Computed values

| crystal | symmetry | case | functional | remark | formation enthalpy [eV atom⁻¹] |
|---|---|---|---|---|---|
| Ti2SSe3 | P-1 | - | vdW-DF2 | doubtful: it includes the strain energy of another functional's geometry | -1.25 |
| CrFe3 | Pm-3m | - | PBEsol | doubtful | 0.00 |
| MnCu4Sn | R3m | - | BEEF-vdW | doubtful: it includes the strain energy of another functional's geometry | 0.06 |
| FePdNi | C2/m | - | r2SCAN+rVV10 | doubtful: it includes the strain energy of another functional's geometry | -0.09 |
| SrNiPdSi | R3m | - | r2SCAN-L | doubtful: it includes the strain energy of another functional's geometry | -0.54 |
| FeCo8 | I4/mmm | - | r2SCAN | doubtful: it includes the strain energy of another functional's geometry | -0.02 |
| Cd2ZnHgTe4 | Pmm2 | - | PBEsol | - | -0.32 |
| Ba2NiPtSe6 | P-3m1 | - | PBEsol | - | -0.91 |
| YSiO | R-3m | - | HSE06 | doubtful: it includes the strain energy of another functional's geometry | -2.33 |
| Zr5NbC5 | C2/m | - | r2SCAN | - | -0.93 |
| hafnium diselenide | Pa-3 | - | r2SCAN+D3(BJ) | - | -1.26 |
| MnRu5Si4 | P4/mmm | - | SevenNet-0 (machine-learned potential) | not the ground state | -0.54 |
| URh2Si2 | I4/mmm | - | SevenNet-0 (machine-learned potential) | - | -0.84 |
| La3LuBiSb3 | Amm2 | - | LAK | doubtful: it includes the strain energy of another functional's geometry | -1.21 |
| Ba2Pb4TiO8 | I4/mmm | - | LAK | - | -2.08 |
| Pb3SnCd2Te6 | P-3m1 | P-3m1 order with 17% unlike pairs | MACE-MPA-0 (machine-learned potential) | - | -0.37 |
| Sr2Ag2TiSe5 | C2/m | - | SevenNet-l3i5 (machine-learned potential) | - | -1.14 |
| Mn4Co8Pb3Si | R-3m | - | PET-OMat-S (machine-learned potential) | - | 0.10 |
| HfMn3Ga8 | P3m1 | - | r2SCAN | - | -0.03 |
| Au2CuSn4 | R-3m | - | r2SCAN | - | -0.05 |
| Sr2ZnO3 | P-3m1 | - | SevenNet-0+D3(BJ) (machine-learned potential) | - | -2.29 |
| AgHgInTe3 | Cc | - | r2SCAN | - | -0.31 |
| AgI4 | C2/m | - | LDA | doubtful: it includes the strain energy of another functional's geometry | -0.40 |
| VNbO4 | P21/m | - | SCAN | doubtful: it includes the strain energy of another functional's geometry | -2.63 |